DFT results

r2SCAN+D4 predicts that a neutral vacancy on the B sublattice (V_B) in BSbO4 (No. 82) (24-atom simulation cell) has a total spin magnetic moment of the cell of 3 μB and a maximum local spin moment of 0.557 μB.

PET-OMat-S (machine-learned potential) predicts that the (100) surface of orthorhombic TiNiSi (Pnma) (9.1 Å film) has a surface energy per unit area of 2.5 J m-2.

r²SCAN gives LuZrPt2Au2 (Cm) (remark: doubtful: it includes the strain energy of another functional's geometry) a formation energy from the elements of -1.0 eV/atom.

r²SCAN predicts that the (0001) surface of alpha-quartz GeO2 (P3221) (15.2 Å film) has an E_vac − E_VBM of 8.7 eV.

PBE predicts that Si3GeO8 (No. 5) has a calculated density of 2.566 g/cm³, an avg. NN distance rNN of 1.639 Å, a unit-cell parameter a of 7.206 Å, a unit cell dimension b of 7.203 Å, a cell angle beta (conventional cell) of 90.29 degrees and an avg. distance from Si to its 4 NNs of 1.628 Å.

LDA gives MgZn2O3 (No. 8) an avg. distance from Zn to its 4 NNs of 1.955 Å.

HSE06 gives AlSb(110) surface (d_slab = 8.8 Å) a computed bandgap of 1.4 eV. Measurements on bulk AlSb (sphalerite, F-43m) find a band gap of 1.6 eV (298 K).

PBEsol gives a neutral C-on-Si antisite (next to 2 C) in Si4CGe3 (Amm2) (32-atom cell) a mean density of states in a window of roughly ±0.4 eV centred on EF of 0.249 states/eV per atom.

HSE06@PBE predicts that Ta2O5(010) surface (No. 65) (d_slab = 19.5 Å) has a computed bandgap of 2.9 eV. In experiments on bulk Ta2O5 (phase not stated), the band gap is 4.2 eV (300 K).

PBE gives IrPd (No. 123) a unit-cell parameter a of 2.745 Å, a c of 3.922 Å, a calculated density of 16.78 g/cm³, an avg. NN distance rNN of 2.745 Å and a minimum interatomic distance of 2.745 Å.

HSE06@PBE gives Na3As-type Li3P(11-20) surface (d_slab = 8.5 Å) an E_vac − E_CBM of 2.8 eV.

PET-OMat-S (machine-learned potential) predicts that a W atom occupying a Hf lattice site (W_Hf) in CsCl-type HfCo (1 in every 16 substituted) (remark: not the ground state) has a substitution energy of 1.6 eV.

PBE+D3(BJ) predicts that a two-dimensional crystal of In8Te4Se3S (remark: doubtful) has an E_vac − E_CBM of 3.8 eV.

MACE-MPA-0+D3(BJ) (machine-learned potential) gives a neutral Mg interstitial in Mg2AsI (P3m1) (36-atom cell, from the pure elements) an energy of formation of 1.0 eV.

PBEsol gives Ni2GaAl (No. 225) a V/N of 12 Å³/atom.

r²SCAN predicts that YHg(110) surface (No. 221) (d_slab = 13.0 Å) has an E_vac − EF of 3.6 eV.